Computed values

an As vacancy with added 2 F near the interface of Al2O3 on cation-terminated In0.5Ga0.5As(001), 2.0 Å into the In0.5Ga0.5As from interface 1, the upper cation-terminated (001) face of In0.5Ga0.5As against Al2O3
functional: HSE06
remark: one site in one model; includes a wider rearrangement of the stack; not checked against measurements
binding energy (positive if bound) relative to 2 separate atoms of interstitial F 6.6 Å into the In0.5Ga0.5As (Fermi level at the VBM of In0.5Ga0.5As): 3.78 eV
binding energy (positive if bound) relative to 2 separate atoms of interstitial F 6.6 Å into the In0.5Ga0.5As (Fermi level at mid-gap of In0.5Ga0.5As): 3.58 eV
binding energy (positive if bound) relative to 2 separate atoms of interstitial F 6.6 Å into the In0.5Ga0.5As (Fermi level at the CBM of In0.5Ga0.5As): 3.06 eV